non-crystalline Ga2O3, O atom (bonded to 3 Ga; 2.88 Å from the defect) at an O vacancy (charge 0; the missing O was bonded to 3 Ga; nearest metals Ga at 1.7 Å, Ga at 1.7 Å, Ga at 2.1 Å, Ga at 3.1 Å and Ga at 3.2 Å)
functional: DFT (r2SCAN)
remark: such values missed their lab check; a learned potential made the glass; the sign means little, as η is near 1
quadrupole coupling C_Q of ¹⁷O: 3.77 MHz
field-gradient asymmetry η: 0.95

α-quartz silicon(IV) oxide, (P_Si–Mg_Si) defect complex, N↑ − N↓ equivalent to 1 μB at q = -2 and 0 μB at q = -3
functional: DFT (r2SCAN)
remark: one charge is never the lowest (negative U); the pair isn't bound at some charges; an unsure charge correction; this method missed its lab check
transition level above valence band (-2/-3): 5.80 eV
transition level below conduction band (-2/-3): 0.81 eV

reconstructed NH2,NH-terminated amorphous Si3N4 after addition of HCl at 3.4 per nm², recoil ejection of NH3 from the surface, NH3 with 1 N-Si bond to the surface given a translational kick straight out along the normal, its N starting 2.00 Å under the highest atom, in a 1.16 nm² cell at 0 K
functional: r²SCAN molecular dynamics
remark: not checked against measurements; may be off, as the trajectory didn't conserve energy well; a learned potential made the glass; the threshold for a recoil of one of its atoms alone could be quite different
threshold recoil energy: 4.18 eV
ratio of the threshold recoil energy to the frozen-atom removal energy: 1.17

Si(100)-(2×1), with one OH and one H on each dimer, and every OH on the same side of the row, band of the symmetric Mo-O stretch of O bonded to Mo (one mode per cell) at the reacting site before the step O-H* + O-MoO2Cl* → (O)2MoO2* + HCl (earlier: MoO2Cl2 binds at O-H and loses Cl as HCl), 1.2 nm² cell
functional: DFT-PBEsol
remark: another conformer than in r2SCAN+rVV10
harmonic wavenumber: 999 cm-1

(2×2)-O_hcp/Ru(0001) at θ_O = 0.25, C atom (bonded to 3 H and Pt; C-Pt 2.12 Å) of intact adsorbed Pt(MeCp)Me3, surface concentration Γ = 0.99 nm⁻²
functional: RPBE ΔSCF on r²SCAN+rVV10 geometries
remark: its lab check passed, but had no case like this; partly dissociated, with a bond stretched by over 18%
core-level C 1s binding energy (from the Fermi level, calibrated to one measured line): 283.16 eV

single interstitial Sn atom in a-TiO2, EF − E_VBM = Eg/2
functional: DFT (r2SCAN)
remark: not checked against measurements; a learned potential made the glass
most stable charge state: 4 e

gas-phase ligand exchange VOCl3 + Al(N(CH3)2)3 → VO(N(CH3)2)Cl2 + Al(N(CH3)2)2Cl
functional: ωB97X-D3(BJ)
reaction entropy at 298 K and 1 bar: 22.2 J/(mol K)
zero-point contribution to the reaction enthalpy: 1.8 kJ/mol

amorphous MgSiO3, one Ar atom, at one cell's bottleneck, in a ring of 3 Mg, 3 Si and 6 O atoms, centred 1.05 Å from the nearest atom of the undisturbed glass, closest contact Ar to Mg 2.29 Å
functional: r²SCAN+rVV10
remark: not checked against measurements; a learned potential made the glass; bonds of the glass change; a lower path may be missing
barrier to permeation (highest point of the easiest path through the glass, relative to the free gas): 3.82 eV
barrier to diffusion (highest point of the easiest path through the glass, relative to the lowest site): 3.64 eV
zero-point correction to the barrier to permeation: 0.04 eV